single Ir adatom on 1.5% biaxially tensile-strained Cu(100) by r2SCAN+rVV10 (remark: not checked against measurements) → hopping diffusion barrier in the easiest direction 1.166 eV, barrier for exchange with a surface atom 0.525 eV